Calculated properties

At the HSE06 on r2SCAN geometries level, a Ga atom (bonded to 4 O at 1.83 to 1.87 Å) in amorphous phase of InGaZnO4 (270 K/ps quench) (quenched structure 7, no defects) (remark: such values missed their lab check; a learned potential made the glass) shows a ⁷¹Ga quadrupole coupling C_Q (eQV_zz/h) of -9.3 MHz.
According to LAK on r2SCAN geometries, a Ga atom (bonded to 4 O; 3.14 Å from the defect) at an O vacancy (charge +2; the missing O was bonded to 4 Ga; nearest metals Ga at 1.9 Å, Ga at 2.1 Å, Ga at 2.4 Å, Ga at 2.6 Å and Ga at 3.1 Å) in Ga2O3 in the amorphous state (remark: such values missed their lab check; a learned potential made the glass) has a ⁷¹Ga quadrupole coupling C_Q (eQV_zz/h) of 10.7 MHz.
According to HSE06 on r2SCAN geometries, a Ga atom (bonded to 4 O; 3.40 Å from the defect) at interstitial H (charge +1; as a hydroxyl; nearest metals In at 2.7 Å, In at 2.8 Å, In at 2.9 Å, In at 2.9 Å and In at 3.0 Å) in amorphous oxide with a metal composition of In:Ga:Zn = 2:3:1 (remark: such values missed their lab check; a learned potential made the glass) has a ⁷¹Ga quadrupole coupling C_Q (eQV_zz/h) of -17.1 MHz.
According to r²SCAN, a Ga atom (bonded to 4 O at 1.84 to 1.93 Å) in amorphous oxide with a metal composition of In:Ga:Zn = 2:1:1 (quenched structure 6, no defects) (remark: such values missed their lab check; a learned potential made the glass) has a ⁷¹Ga quadrupole coupling C_Q (eQV_zz/h) of 21.3 MHz and an asymmetry ηQ of the quadrupole coupling tensor of 0.82.